Calculated properties

1. orthorhombic S5SnSr2 (041) surface [P21212, orthorhombic], terminated by 2 S (out of SnS5), with Sr4S3, 2 S, SnS3 (out of SnS5) and Sn beneath, from the bulk band edges: HSE06 electron affinity (EA) 4.1 eV
2. triclinic SSe3Sn2 (100) surface [P-1, triclinic], terminated by 3 Se, with S beneath, from the bulk band edges: r2SCAN+rVV10 electron affinity (EA) 5.7 eV
3. forsterite (Mg2O4Si) [Pnma, orthorhombic], (110) surface, terminated by 2 O, with SiO beneath, from the bulk band edges: r²SCAN electron affinity (EA) 2.7 eV
4. GaMo4Te4Se4 [F-43m], (100) surface, ending in Te2Se2 over 2 Mo, from the bulk band edges: HSE06 electron affinity (EA) 4.6 eV
5. orthorhombic P2S7U (111) surface [Fddd, orthorhombic], terminated by half a layer of S, with half a layer of S and S beneath, from the bulk band edges: r2SCAN+rVV10 electron affinity (EA) 5.4 eV
6. SrV2O5 [Pmmn], (001) surface, ending in 2 O over Sr, from the bulk band edges: r2SCAN+U electron affinity (EA) 2.8 eV
7. monoclinic Al2Cu2STe3 (11-1) surface [C2, monoclinic], Al-terminated, with Te beneath, from the bulk band edges: r2SCAN+rVV10 electron affinity (EA) 3.6 eV
8. monoclinic La2O6RhSc (010) surface [P21/c, monoclinic], terminated by 2 O, with La beneath, from the bulk band edges: r²SCAN electron affinity (EA) 2.6 eV